TASK gives Ga4 Ge1 Si1 Te2 (space group I-4, #82) a harmonic average of the effective mass of holes over crystal directions of 0.171 m0. PBEsol gives Cu3AgGa4O8 (space group R-3m) a harmonic average of the effective mass of holes over crystal directions of 0.923 m0, a shear modulus (VRH average) of 59.09 GPa, a polycrystalline Young's modulus (Hill) of 158.2 GPa, a single-crystal elastic constant C11 of 241.5 GPa, a single-crystal elastic constant C12 of 87.18 GPa and a single-crystal elastic constant C13 of 102.5 GPa. r2SCAN+D3(BJ)-ATM gives SnAu2F8 (space group P-1) (remark: doubtful) a harmonic average of the effective mass of holes over crystal directions of 5.891 m0. r2SCAN+rVV10 predicts that a 2D form of In4 S1 Se3 (space group P2/m, #10) (layer count 1) (remark: doubtful) has a harmonic average of the effective mass of holes over crystal directions of 3.864 m0.